r2SCAN run on cubic Al4PN3 [Pm-3m] finished: mean electron effective mass = 0.27 electron masses